Calculated properties

At the r2SCAN+U level, NiNb3(PO4)6 [P1] shows an elastic constant C24 of -9.3 GPa, an elastic constant C25 of -4.1 GPa, an elastic constant C26 of -1.1 GPa, an elastic constant C34 of -2.7 GPa, an elastic constant C35 of 2.0 GPa and an elastic constant C36 of -0.7 GPa.